Computed values

| Formula | Space group | System | Theory | Remark | Result |
|---|---|---|---|---|---|
| CdTe | F-43m | Ag_i at the core of the undissociated screw dislocation, Burgers vector 1/2⟨110⟩, line along ⟨110⟩, core structure: shuffle set, in the middle of a six-membered ring, one defect per 18.5 Å of line | DFT-r2SCAN | - | distance from Ag to its nearest atom (at the core, charge +1) 2.65 Å; Löwdin charge of Ag (at the core, charge +1) 0.35 e; distance of its best site from the core's centre (charge +1) 3.7 Å; excess Voronoi volume of its best site in the clean core (charge +1) -1.3 % |
| an extra Ag atom in amorphous GeSe | - | charge -1, mean over cells' lowest sites | DFT-r2SCAN | this method missed its lab check; a learned potential made the glass | distance from Ag to its nearest atom 2.54 Å |